At the r2SCAN level, Eu<sub>2</sub>CuS<sub>3</sub> (space group Pnma, No. 62) shows a Cu–S nearest-neighbor distance of 2.30 Å and a Eu–S nearest-neighbor distance of 2.86 Å.
At the r2SCAN level, D0a Cu<sub>3</sub>Al shows an interband part of Im ε(ω) at a photon energy of 0.5 eV of 34, an interband part of Im ε(ω) at a photon energy of 0.75 eV of 25, an interband part of Im ε(ω) at a photon energy of 1 eV of 26, an interband part of Im ε(ω) at a photon energy of 1.25 eV of 17, an interband part of Im ε(ω) at a photon energy of 1.5 eV of 9.1 and an interband part of Im ε(ω) at a photon energy of 2 eV of 4.4.